Simulation summary

| compound | symmetry | case | functional | remark | result |
|---|---|---|---|---|---|
| zinc-blende InSb | F-43m | Ca substituting for In, 1 in 16 | SevenNet-l3i5 (machine-learned potential) | - | substitution energy -0.70 eV |
| Sr<sub>6</sub>Ga<sub>5</sub>N | No. 167 | - | GGA-PBEsol | - | mean density of states in a window of roughly ±0.4 eV centred on E<sub>F</sub> 0.425 states/eV per atom |
| In4Ga4Se7Te | P1 | neutral In vacancy (site 2 of 4), 32-atom cell | HSE06+D3(BJ) | - | computed maximum bandgap in the neighbourhood of the Fermi energy 0.884 eV; computed energy gap between occupied and unoccupied states 0.000 eV |
| La<sub>2</sub>Au<sub>3</sub>AgSi<sub>4</sub> | No. 115 | - | HSEsol | - | mean density of states in a window of roughly ±0.4 eV centred on E<sub>F</sub> 0.252 states/eV per atom |
| Co4Ni5 | I4/mmm | (001) surface, 5.2 Å film | HSE06 hybrid DFT | doubtful: it includes the strain energy of another functional's geometry | specific surface energy 1.53 J m-2 |
| Hf<sub>3</sub>Zr<sub>3</sub>AuSb<sub>2</sub> | No. 189 | (10-10) surface, 13.3 Å thin film | HSE06 hybrid DFT | - | computed band gap 0.00 eV |
| Co7Al | Fm-3m | Ga substituting for Co (next to 12 Co), 1 in 28 | HSE06 hybrid DFT | doubtful | total spin magnetic moment of the cell 43.82 μ_B |
| WIr<sub>2</sub>Co | No. 38 | neutral missing tungsten atom (v<sub>W</sub>) (site 2 of 2), supercell size: 32 atoms, reference: pure elements | r2SCAN meta-GGA | doubtful | formation energy E<sub>f</sub> 2.99 eV |
| IrCo<sub>3</sub>Ni<sub>2</sub> | No. 156 | (11-20) surface, 5.1 Å thin film | DFT-LDA | - | work function Φ 4.68 eV |
| Ti<sub>8</sub>Mo<sub>4</sub>Ni<sub>3</sub>Rh | No. 221 | - | r2SCAN meta-GGA | - | crystal density 7.443 g/cm3; average nearest-neighbor distance ⟨d<sub>NN</sub>⟩ 2.664 Å; unit-cell edge length a 6.156 Å; mean Ni–neighbor distance (8 nearest neighbors) 2.664 Å; mean Rh–neighbor distance (8 nearest neighbors) 2.669 Å |
| τ-manganese aluminum | No. 123 | lutetium incorporated on the manganese sublattice (Lu<sub>Mn</sub>), 1 out of 16 | GGA-PBEsol | - | mean density of states in a window of roughly ±0.4 eV centred on E<sub>F</sub> 0.626 states/eV per atom; spin polarization near the Fermi level -33.10 %; maximum site-projected spin moment 2.510 μ_B |
| MoIrCo<sub>2</sub> | No. 123 | silver incorporated on the iridium sublattice (Ag<sub>Ir</sub>), 1 out of 8 | BEEF-vdW | - | mean density of states in a window of roughly ±0.4 eV centred on E<sub>F</sub> 1.020 states/eV per atom; spin polarization near the Fermi level 1.73 %; total spin magnetic moment of the cell 5.245 μ_B; maximum site-projected spin moment 0.451 μ_B |